Calculated properties

monolayer MoS2 with F_S substitutions at a density of 1.4 nm⁻², 1.40 nm² cell
functional: r2SCAN+rVV10
remark: from a provisional projection
mean F-Mo ICOHP (added F bonded to 3 Mo): -1.83 eV
mean F-Mo bond order ICOBI (added F bonded to 3 Mo): 0.22

F/Mo(110) with 7.2 F atoms nm⁻² adsorbed on the originally clean surface, 0.84 nm² cell
functional: r2SCAN+rVV10
remark: from a provisional projection
mean F-Mo ICOHP (added F bonded to 3 Mo): -1.82 eV
mean F-Mo bond order ICOBI (added F bonded to 3 Mo): 0.19

originally bare (010) face of alpha-MoO3 after uptake of 7.0 HF molecules per square nanometer, 1.29 nm² cell
functional: r2SCAN+rVV10
remark: a rebuilt layer, which a real surface needn't reach; from a provisional projection; the slab may be too thin
mean F-Mo ICOHP (added F bonded to 1 Mo): -5.79 eV
mean F-Mo bond order ICOBI (added F bonded to 1 Mo): 0.73